Within PBEsol, SnSrRu2O6 in Imm2 is found to have a density of states within about 0.2 eV of the Fermi energy of 0.644 states/eV per atom, a spin polarization P close to the Fermi level of -31.96 % and a highest spin moment of any atom of 0.741 μB. Within LDA, NaMnBi in P4/nmm (+1.5% biaxial strain in the (110) plane, other dimensions held) is found to have a calculated smallest direct gap of 0.364 eV. WCoGe in P-62m (on the lattice of WPdGe) was studied in BLYP, where its net spin moment equals 0.39 μB per atom. Within PBEsol, SnHf3O8 in Immm is found to have a theoretical density of 8.776 g/cc, a mean nearest-neighbour distance of 2.071 Å, a unit cell dimension a of 6.404 Å, a unit cell dimension b of 6.779 Å, a cell parameter along the c axis of 6.818 Å and a mean Hf-site bond distance (CN = 6) of 2.076 Å. Within PBE, ordered Mg0.5Zn0.5Se in P3m1 (remark: doubtful) is found to have a calculated band gap of 1.60 eV. GaAl2N3 in Immm (+0.8% uniaxial strain along [100]) was studied in PBEsol (remark: without LO-TO splitting), where its highest phonon wavenumber at q = 0 (without LO–TO splitting) equals 637 cm^-1. Within PBE+D3(BJ), CuSe in P4/nmm is found to have a theoretical density of 6.552 g/cc, a mean nearest-neighbour distance of 2.431 Å, a unit cell dimension a of 3.710 Å, a cell parameter along the c axis of 5.248 Å and a shortest distance between copper and a neighbouring atom of 2.431 Å. In the lab, CuSe (klockmannite, P63/mmc) shows a density of 6.122 g/cm³ (298 K, X-ray density). Within PBE+D3, ZnAl6SiN8 in Pm (-1.5% biaxial strain in the (010) plane) is found to have a calculated smallest direct gap of 4.014 eV.